α-cristobalite SiO2(101) at a hydroxyl coverage of 4.9 nm⁻² (one OH per silanol Si), reaction La-O-H* + Ti(OMe)4 → La-O-Ti(OMe)3* + MeOH (next cycle's ligand exchange; following O-H* + LaCp3 → O-La(C5H5)2* + CpH and then O-La(C5H5)2* + H2O → O-La(C5H5)(OH)* + CpH and then O-La(C5H5)(OH)* + H2O → O-La(OH)2* + CpH; the grafted La is bonded to two O and two OH of the surface), in-plane supercell area of 1.63 nm² by r2SCAN+rVV10 (remark: the starting surface has a lower form) => length of the new titanium–oxygen bond in the reaction product 1.71 Å